Calculated properties

At the PBEsol level, ordered Ba₀.₅Ca₀.₅HfO₃ (P4/mmm, #123) shows a heat of formation of -3.42 eV/atom.
According to r2SCAN, Al₂Nb (P6/mmm, #191) (remark: doubtful: it includes the strain energy of another functional's geometry) has a heat of formation of -0.27 eV/atom.
At the MACE-MPA-0 (machine-learned potential) level, WCu₅ (R-3c, #167) shows a heat of formation of 0.32 eV/atom.
According to PBE+U, Cd4Fe6MoO16 (C2) has a heat of formation of -1.62 eV/atom.
According to PBEsol, Mn₂OSe (P-4m2, #115) has a heat of formation of -0.89 eV/atom.
According to PET-OMat-S (machine-learned potential), CuCoAl₂ (Fm-3m, #225) has a heat of formation of -0.37 eV/atom.
At the MACE-MPA-0 (machine-learned potential) level, MoNbN₂ (P4/mmm, #123) shows a heat of formation of -0.49 eV/atom.
According to r2SCAN, SnSiO4 (P2) (remark: doubtful: it includes the strain energy of another functional's geometry) has a heat of formation of -2.23 eV/atom.
According to MACE-MPA-0 (machine-learned potential), CdZn3S4 (R3m) has a heat of formation of -0.75 eV/atom.
According to PET-OMat-S (machine-learned potential), MgGe2SnTe5 (P3m1) (remark: doubtful: it includes the strain energy of another functional's geometry) has a heat of formation of -0.23 eV/atom.
According to MACE-MPA-0 (machine-learned potential), AlNbMo₂ (Fm-3m, #225) has a heat of formation of -0.04 eV/atom.
According to r2SCAN, Sn2HfSiO8 (R3m) has a heat of formation of -2.29 eV/atom.
At the PBE+D3(BJ) level, AgO₂ (Cmcm, #63) shows a heat of formation of 0.39 eV/atom.
According to PBE, IrAgCdSn (P2₁, #4) has a heat of formation of -0.01 eV/atom.
At the rev-vdW-DF2 level, ordered Sn₀.₁₂₅Ge₀.₈₇₅Se (Cm, #8) shows a heat of formation of -0.27 eV/atom.
At the MACE-MPA-0 (machine-learned potential) level, Na2SnO3 (Cmcm) shows a heat of formation of -1.74 eV/atom. In the lab, Na2SnO3 (phase not stated) shows a formation enthalpy of -276 kcal/mol, or -1.99 eV/atom (298 K).